HSE06 on r²SCAN geometries predicts that a Ga atom (bonded to 4 O; 3.54 Å from the defect) at an O vacancy (charge +2; the missing O was bonded to 1 In, 1 Ga and 1 Zn; nearest metals Zn at 1.7 Å, In at 2.3 Å, Ga at 2.3 Å, Ga at 3.3 Å and Zn at 3.5 Å) in low-density amorphous InGaZnO4 (4.75 g/cm³) (remark: such values missed their lab check; a learned potential made the glass) has a quadrupole coupling C_Q of ⁷¹Ga of -12.9 MHz.